Simulation summary

MnCoIr2 [P4/mmm] / r²SCAN / ρ 15.56 g cm⁻³ / cohesive energy 5.71 eV/atom / D(EF) 0.687 per eV per atom